HSE predicts that CdGa4Sb4S (R3m) has a calculated minimum direct energy gap of 0.58 eV.
a learned potential, harmonic, on a structure that the potential relaxed and DFT didn't predicts that Ba4SI3 (R-3m) has a lowest Γ-point optical phonon frequency from a machine-learned potential (negative if imaginary) of 39 1/cm, an ω_max(Γ) (MLIP, no LO-TO splitting) of 216 1/cm, a lowest phonon frequency at cell-doubling wavevectors from a machine-learning potential (negative if imaginary) of 20 1/cm, a largest imaginary phonon frequency from a machine-learning potential (given as negative, 0 if none) of 0 1/cm, a highest phonon wavenumber calculated with a machine-learning force field of 221 1/cm and a ⟨ω_ph⟩ (ML potential) of 93 1/cm.